First-principles data

## C$_{13}$H$_{10}$N$_4$O$_5$ (C2), (010) biaxial strain, ε = -3%
r2SCAN+D3(BJ) results
remark: doubtful
hole effective mass (harmonic mean over directions): 2.675 mₑ

## CaMgPH (P6$_3$mc)
r²SCAN results
hole effective mass (harmonic mean over directions): 0.558 mₑ

## LiSeO4 (P-1)
GGA-PBEsol results
remark: doubtful
hole effective mass (harmonic mean over directions): 5.134 mₑ

## ScSnBr5 (Immm)
WC results
hole effective mass (harmonic mean over directions): 0.561 mₑ

## InAlS$_2$Se (Cmc2$_1$), (010) biaxial strain, ε = +1.5%
LMBJ results
hole effective mass (harmonic mean over directions): 1.054 mₑ

## CdAuF$_5$ (P$\bar{1}$)
MVS results
remark: doubtful
hole effective mass (harmonic mean over directions): 2.028 mₑ

## hexagonal lanthanum(III) oxide
r²SCAN results
remark: doubtful
hole effective mass (harmonic mean over directions): 1.976 mₑ

## C10H10Cl4N2Zn (P21/c)
rVV10 results
remark: doubtful
hole effective mass (harmonic mean over directions): 4.281 mₑ

## FeBiTe (P2$_1$/c)
revTPSS results
remark: doubtful: the gap is so narrow that the bands may be inverted
hole effective mass (harmonic mean over directions): 0.505 mₑ

## Al$_2$TaNbO$_8$ (P$\bar{1}$)
r²SCAN results
remark: doubtful
hole effective mass (harmonic mean over directions): 1.677 mₑ

## C6H4F8N2O6 (P-1), -1.5% uniaxial strain along [100], other dimensions held
r2SCAN+rVV10 results
remark: doubtful
hole effective mass (harmonic mean over directions): 4.815 mₑ

## AuNCO (Pm)
MGGAC results
remark: doubtful
hole effective mass (harmonic mean over directions): 0.878 mₑ

## C26H8I2F14N2O4 (P-1)
HSE06+D3(BJ) results
remark: doubtful
hole effective mass (harmonic mean over directions): 5.658 mₑ

## ordered Mo$_{0.75}$W$_{0.25}$O$_3$ (Cm), (001) biaxial strain, ε = +3%
rev-vdW-DF2 results
remark: doubtful
hole effective mass (harmonic mean over directions): 1.952 mₑ

## NiZnCl$_6$ (R$\bar{3}$)
GGA-PBEsol results
hole effective mass (harmonic mean over directions): 1.163 mₑ

## In$_2$Al$_3$AsP$_4$ (R3m), (0001) biaxial strain, ε = +0.8%
r²SCAN results
hole effective mass (harmonic mean over directions): 0.295 mₑ
strain energy: 1.515 meV per atom
mean in-plane stress σ$_∥$ (positive = tensile): 1.304 GPa

## AgCdAlTe$_3$ (Cm), (001) biaxial strain, ε = -0.8%
r²SCAN results
remark: doubtful
hole effective mass (harmonic mean over directions): 0.614 mₑ

## C$_3$H$_{12}$GaN (R3m), 2 GPa
HSE06+D3 results
remark: doubtful
hole effective mass (harmonic mean over directions): 1.603 mₑ

## As$_3$N$_5$ (C2/c)
SCAN results
hole effective mass (harmonic mean over directions): 1.006 mₑ

## C$_3$ClN (P2$_1$/m), 3 GPa
r2SCAN+D3(BJ) results
hole effective mass (harmonic mean over directions): 1.073 mₑ

## InAlWO6 (P-31c), +2.4% biaxial strain in the (11-20) plane
GGA-PBEsol results
remark: doubtful
hole effective mass (harmonic mean over directions): 2.007 mₑ

## CaMgSi$_2$P$_4$ (I$\bar{4}$)
EV93 results
hole effective mass (harmonic mean over directions): 0.543 mₑ

## PbGe2Cl6 (C2/m), -2% uniaxial strain along [100]
r²SCAN results
hole effective mass (harmonic mean over directions): 2.439 mₑ

## C$_{12}$H$_{10}$Cl$_2$HgN$_2$O$_4$ (P$\bar{1}$), 1.5 GPa
HSE12 results
remark: doubtful
hole effective mass (harmonic mean over directions): 1.686 mₑ

## KLaHf$_2$O$_6$ (Amm2)
r²SCAN results
hole effective mass (harmonic mean over directions): 1.369 mₑ

## BiNS$_2$F$_6$ (Cmmm), under +2.25% shear between [100] and [010]
rev-vdW-DF2 results
remark: doubtful
hole effective mass (harmonic mean over directions): 2.036 mₑ

## GaSc$_2$N$_3$ (Amm2)
r²SCAN results
hole effective mass (harmonic mean over directions): 0.394 mₑ

## Zn$_7$S$_2$Te$_5$ (R3m)
GGA-PBEsol results
hole effective mass (harmonic mean over directions): 0.211 mₑ

## Ca$_3$SnF$_2$ (Cmcm), 2 GPa
SG4 results
remark: doubtful
hole effective mass (harmonic mean over directions): 1.713 mₑ

## 4H-SiC (P63mc)
GFN1-xTB (tight binding) results
hole effective mass (harmonic mean over directions): 1.050 mₑ
experiment: hole mass = 1 m_e (4H, 300 K)

## CaPb$_2$Te$_3$ (Immm), lattice fixed to that of CaSn$_2$Te$_3$
GGA-PBEsol results
hole effective mass (harmonic mean over directions): 0.138 mₑ
isotropic shear modulus μ (Hill approximation): 26.51 GPa
VRH Young's modulus: 68.12 GPa
Poisson's ratio (Hill): 0.285
v$_L$ (polycrystal): 3.458 km s⁻¹

## SrPbBi$_4$O$_8$ (Cm)
r2SCAN+D3(BJ) results
remark: doubtful
hole effective mass (harmonic mean over directions): 2.350 mₑ